HfPd2Si2(100) (I4/mmm) (3.9-Å-thick slab) was studied in HSE06, where its density of states within about 0.2 eV of the Fermi level equals 0.244 states/eV per atom.
Ti3Co2Ga3 (P-62m) was studied in PBEsol, where its density of states within about 0.2 eV of the Fermi level equals 0.514 states/eV per atom, its shear modulus (Hill average) equals 80.00 GPa, its Young's modulus (Hill average) equals 204.3 GPa, its elastic constant C11 equals 260.3 GPa, its elastic constant C12 equals 107.9 GPa and its elastic constant C13 equals 106.6 GPa.
YZrCo2 (P4/mmm) was studied in r²SCAN-L, where its density of states within about 0.2 eV of the Fermi level equals 0.471 states/eV per atom, its spin polarisation near the Fermi level equals 46.92 % and its largest spin moment on one atom equals 1.010 μB.
Within EV93, the (010) surface of FeCo3Pt (P21/m) (3.6 Å film) is found to have a density of states within about 0.2 eV of the Fermi level of 1.030 states/eV per atom, a spin polarisation near the Fermi level of -66.01 % and a largest spin moment on one atom of 3.074 μB.
Within r²SCAN+SOC, Ag4In (R-3m) (remark: doubtful) is found to have a density of states within about 0.2 eV of the Fermi level of 0.312 states/eV per atom.
Within vdW-DF3-opt2, an atomically thin sheet of WReS4 (Pmmn) (layer count 1) is found to have a density of states within about 0.2 eV of the Fermi level of 0.478 states/eV per atom.
Within PBEsol, FePtCu(100) (Imm2) (6.7-Å-thick slab) is found to have a density of states within about 0.2 eV of the Fermi level of 0.709 states/eV per atom, a spin polarisation near the Fermi level of -45.73 % and a largest spin moment on one atom of 3.127 μB.
CoGa2Al6(10-10) (P-62m) (5.9-Å-thick slab) was studied in HSE06, where its density of states within about 0.2 eV of the Fermi level equals 0.316 states/eV per atom.
Mg4Pt2PdAg (R-3m) was studied in PBEsol, where its density of states within about 0.2 eV of the Fermi level equals 0.331 states/eV per atom, its shear modulus (Hill average) equals 28.31 GPa, its Young's modulus (Hill average) equals 78.15 GPa, its elastic constant C11 equals 181.8 GPa, its elastic constant C12 equals 83.21 GPa and its elastic constant C13 equals 61.51 GPa.
Fe2RhAu (I4/mmm) was studied in AM05, where its density of states within about 0.2 eV of the Fermi level equals 0.691 states/eV per atom, its mean Fermi velocity equals 4.024 10⁵ m/s, its spin polarisation near the Fermi level equals -41.74 % and its largest spin moment on one atom equals 2.834 μB.
The (001) surface of MgCo4Sn6 (I-42m) (9.3 Å film) was studied in PBEsol, where its density of states within about 0.2 eV of the Fermi level equals 0.489 states/eV per atom.
ScZr2N3 (P-3m1) was studied in optB86b-vdW, where its density of states within about 0.2 eV of the Fermi level equals 0.271 states/eV per atom.
Sr3Ir2Ga4(010) (C2/m) (4.5-Å-thick slab) was studied in HSE12s, where its density of states within about 0.2 eV of the Fermi level equals 0.413 states/eV per atom.
RhPt2Zn (R-3m) was studied in vdW-DF-cx, where its density of states within about 0.2 eV of the Fermi level equals 1.244 states/eV per atom, its mean Fermi velocity equals 3.065 10⁵ m/s, its spin polarisation near the Fermi level equals 0.58 % and its largest spin moment on one atom equals 0.354 μB.
Within PBEsol, Au3SnSb2(100) (I4/mmm) (6.0-Å-thick slab) is found to have a density of states within about 0.2 eV of the Fermi level of 0.486 states/eV per atom.
ScAu3(100) (Pmmn) (4.8-Å-thick slab) was studied in TASK, where its density of states within about 0.2 eV of the Fermi level equals 0.439 states/eV per atom.